DFT results

transition-state theory on HSE06-D3(BJ)//r2SCAN+rVV10 gives the reaction B2H6 → B2H5* + H* (in which further bonds part too, opening one of the surface's Si-O bonds) on dried amorphous SiO2, with strained, exposed Si and 1.4 free OH per nm² (1.45 nm² cell, gas at 10 Pa) (remark: r2SCAN+rVV10 missed its lab check on sticking probabilities; one patch of a glass that a learned potential made; other bonds change too; the product can fall back, so it assumes a further step that takes 1 s; the slab has a lower form) a log10 of the net rate per site in s⁻¹, ignoring competing reactions (150 °C) of -1.3, a log10 of the net rate per site in s⁻¹, ignoring competing reactions (250 °C) of -0.9, a log10 of the net rate per site in s⁻¹, ignoring competing reactions (350 °C) of -0.6 and a log10 of the net rate per site in s⁻¹, ignoring competing reactions (450 °C) of -1.5.